Computed values

We ran mBEEF on a sheet of TaSe2H [R3m] (3 layers) and found that its theoretical band gap is 2.12 eV.
When a bismuth-on-arsenic substitution (site 2 of 2) in Ga7P3As4 [R3] (substituted fraction x = 1/8) is calculated with GGA-PBEsol, the substitution energy is 1.20 eV.
When a hafnium-on-yttrium substitution (5-fold site) in Co2Y5Si [Fmmm] (substituted fraction x = 1/20) is calculated with HSE06, the substitution energy is 0.06 eV.
When the neutral nitrogen interstitial in Al5Ti2 [P-1] (28 atoms/cell) is calculated with HSE06, the density of states within about 0.4 eV of the Fermi level is 0.391 states/eV per atom.
When Zn4SSe2Te(11-20) [R3m] (film thickness 10.0 Å) is calculated with HSE06, the electron affinity is 3.43 eV.
We ran HSE06 on half-Heusler PdZrGe(110) [F-43m] (film thickness 8.6 Å) and found that its theoretical band gap is 0.40 eV.
We ran MS-PBEl on a germanium-on-sulfur substitution in Cu3AsS4 [P-43m] (substituted fraction x = 1/16) (remark: doubtful: it includes the strain energy of another functional's geometry) and found that its substitution energy is 1.07 eV.
We ran LDA+SOC on AlAuHf(11-20) [P-6m2] (film thickness 8.8 Å) and found that its density of states within about 0.2 eV of the Fermi level is 0.846 states/eV per atom.
We ran PET-OMAD-S (machine-learned potential) on Li substituting for Nb in Nb3S4 [P63/m] (1 in 12) and found that its substitution energy is 0.67 eV.
When the neutral oxygen vacancy (site 1 of 3) in lanthanum dititanate [C2/m] (pure-element reservoirs, 33-atom supercell) is calculated with r²SCAN, the defect formation energy is 6.20 eV.
We ran r2SCAN+D3(BJ) on a tellurium-on-bromine substitution in a sheet of Sc2O2ClBr (substituted fraction x = 1/4) (remark: doubtful) and found that its ionization potential is 6.51 eV.
When the neutral molybdenum vacancy in MoTa2N3 [P-6m2] (pure-element reservoirs, 24-atom supercell) is calculated with GGA-PBEsol, the defect formation energy is 1.03 eV.
When PtMnF6(10-10) [R-3] (film thickness 4.5 Å) is calculated with GGA-PBEsol (remark: not the ground state), the surface energy is 0.21 J/m².
We ran rVV10 on an isolated sheet of MnTi2Te6 [C2/m] (2-layer slab) and found that its density of states within about 0.2 eV of the Fermi level is 0.490 states/eV per atom, its spin polarisation near the Fermi level is -7.40 % and its largest spin moment on one atom is 2.965 μB.
We ran HSE06 on the (010) surface of InGaSb2 [Pmn21] (18.0 Å film) (remark: doubtful: it includes the strain energy of another functional's geometry) and found that its surface energy is 0.45 J/m².
When AlIrSc2(110) [P4/mmm] (film thickness 7.0 Å) is calculated with BEEF-vdW, the surface energy is 1.50 J/m².